Calculated properties

single Nb adatom on the Ni(100) surface / r2SCAN+rVV10 (remark: this method missed its lab check on barriers) / adatom migration barrier for hopping in the most favourable direction: 0.878 eV / exchange diffusion barrier with a surface atom: 1.100 eV
single Pt adatom on the Rh(111) surface / PBEsol (remark: the same calculation in r2SCAN+rVV10 missed its lab check on barriers) / adatom migration barrier for hopping in the most favourable direction: 0.191 eV